Q: What does r2SCAN give for Pt on Si's site with added H near the interface of SiO2 on Si0.75Ge0.25(001) strained to Si (3.4 Å into the Si0.75Ge0.25 from interface 1) (remark: one site in one model; one charge is only metastable; not checked against measurements)?
A: The transition level above valence band of Si0.75Ge0.25 (+1/0) is -0.17 eV and the transition level above valence band of Si0.75Ge0.25 (-1/-2) is 0.88 eV.